Simulation summary

With r2SCAN+rVV10, we obtain for monoclinic C10H8Cu2N8 (P21/c) a nearest-neighbour C–H distance of 1.08 Å, a minimum N–N interatomic distance of 1.17 Å, a nearest-neighbour C–N distance of 1.34 Å, a minimum C–C interatomic distance of 1.38 Å and a nearest-neighbour Cu–N distance of 1.90 Å.
With r2SCAN+rVV10, we obtain for monoclinic Rb3CePu2Se6 (C2/m) a volume per atom of 32.1 A^3/atom.